First-principles data

ZrCoGe (P4/nmm) by LDA (remark: doubtful: it includes the strain energy of another functional's geometry) => formation energy from the elements -0.78 eV/atom
Ti5C2N3 (Immm) by PBEsol => formation energy from the elements -1.55 eV/atom
Mo4Se3Te5 (Pm) by r2SCAN+rVV10 => formation energy from the elements -0.45 eV/atom
C40 niobium disilicide (P6_422) by r2SCAN+SOC (remark: doubtful: it includes the strain energy of another functional's geometry) => formation energy from the elements -0.54 eV/atom [lab value: formation enthalpy -138.1 kJ/mol (hexagonal, 298 K)]
RuPdPtO6 (P312) by LDA (remark: doubtful: it includes the strain energy of another functional's geometry) => formation energy from the elements -0.79 eV/atom
Ta3NbV (C2/m) by HSE06 => formation energy from the elements 0.04 eV/atom
Cu4Cd2TiSnSe4Te4 (Amm2) by HSE06 (remark: doubtful: it includes the strain energy of another functional's geometry) => formation energy from the elements -0.49 eV/atom
Cd4Te2SSe (Cm) by r²SCAN => formation energy from the elements -0.64 eV/atom
trilithium niobate (Pmn2_1) by PBEsol => formation energy from the elements -2.49 eV/atom
Pd3InSn2 (Cmcm) by PBEsol => formation energy from the elements -0.52 eV/atom
Cd4MgS3Te2 (Cm) by r²SCAN => formation energy from the elements -0.80 eV/atom
Na2Li3SbO5 (Cm) by AM05 (remark: doubtful: it includes the strain energy of another functional's geometry) => formation energy from the elements -1.63 eV/atom
TaNbSbO7F (Amm2) by PBEsol => formation energy from the elements -2.47 eV/atom
AgCoCl3 (Cmc2_1) by rVV10 (remark: not the ground state) => formation energy from the elements -0.69 eV/atom
Na2PbI4 (Cmmm) by PBEsol => formation energy from the elements -1.17 eV/atom
Ti6AlInO2 (Amm2) by SevenNet-0 (machine-learned potential) => formation energy from the elements -1.18 eV/atom
Zn3Al3Ga2 (R-3m) by LDA => formation energy from the elements 0.05 eV/atom
Sc5InGaN7 (R3m) by mBEEF (remark: doubtful: it includes the strain energy of another functional's geometry) => formation energy from the elements -1.46 eV/atom
SbAs5S3Se6 (Cm) by rev-vdW-DF2 => formation energy from the elements -0.19 eV/atom
Sc3ZnN (R-3c) by PBEsol => formation energy from the elements -1.07 eV/atom
Ga2TeSe4 (I4/m) by HSE06 => formation energy from the elements -0.51 eV/atom
MoW5Ir4Ni2 (Cm) by PBEsol => formation energy from the elements -0.05 eV/atom
tricopper germanide (Pm-3m) by PET-OMat-S (machine-learned potential) => formation energy from the elements 0.02 eV/atom
TiNb2Zn6 (P6/mmm) by TM (remark: doubtful: it includes the strain energy of another functional's geometry) => formation energy from the elements -0.12 eV/atom
HfNb2Ga2 (P4/mbm) by PET-OMAD-S (machine-learned potential) => formation energy from the elements -0.44 eV/atom
CaZnP (C2/m) by HSE06 (remark: doubtful: it includes the strain energy of another functional's geometry) => formation energy from the elements -0.82 eV/atom
SrTl2O2 (R-3m), free-standing 2D crystal, 1-layer-thick film by r2SCAN+D4 => formation energy from the elements -1.61 eV/atom
RbK2I3 (Immm) by PET-OMat-S (machine-learned potential) => formation energy from the elements -1.60 eV/atom
InGa4P3NSb (Cm) by PBEsol => formation energy from the elements -0.19 eV/atom
CuCdGaS3 (Cm) by r2SCAN+SOC (remark: doubtful: it includes the strain energy of another functional's geometry) => formation energy from the elements -0.73 eV/atom
Ga5P3Sb2 (Imm2) by r2SCAN+D3(BJ) => formation energy from the elements -0.35 eV/atom
LaYRu2Pb2Si2 (P-1) by SG4 (remark: doubtful: it includes the strain energy of another functional's geometry) => formation energy from the elements -0.67 eV/atom